| crystal | system | theory | remark | vertical level above valence band of monolayer WS2 (charge 0 to +1) [eV] | E_relax after vertical transition (0 → +1) [eV] | ΔQ between the relaxed geometries of charge states +1 and 0 [amu^½ Å] |
|---|---|---|---|---|---|---|
| O vacancy near the interface of amorphous HfO₂ on monolayer WS₂ | a-HfO₂ side, 3.2 Å from interface 1, site with 3 Hf nearest neighbors | HSE06+D3(BJ) | one site in one model; one charge is only metastable; this method missed its lab check | 1.71 | 0.93 | 4.0 |